| Compound | Symmetry | System | Method | Remark | Result | experimental value |
|---|---|---|---|---|---|---|
| L12 TiAl₃ | - | +1.5% shear, axes [110] and [001] | HSE06 | - | calculated bandgap energy 0.0 eV | unstrained TiAl3 (phase not stated): band gap 0 eV (metallic, no gap) |
| AgPt₃ | Pmmm, No. 47 | - | r²SCAN+rVV10 | doubtful: it includes the strain energy of another functional's geometry | E_form 0.0 eV/atom | - |